Calculated properties

Calculations on a free-standing (210) slab of antipolar orthorhombic (Pbca) HfO2 with 3 cation layers (indexed on a 10.0 × 5.2 × 5.0 Å cell, bare) with LDA on r2SCAN+rVV10 geometries (remark: not checked against measurements; it may have no barrier to the lower form; only metastable) yield a surface energy (mean of both faces) of 2.12 J/m^2, an energy measured from that of the bulk P21/c monoclinic structure of 1635.3 meV per cation and an absolute value of the vacuum-level discontinuity across the film of 0.04 eV.